First-principles data

crystal, space group, method, remark, theoretical energy gap [eV]
Li2ReI6 (lithium rhenium iodide), "P-31m, no. 162", rVV10, not the ground state, 0.48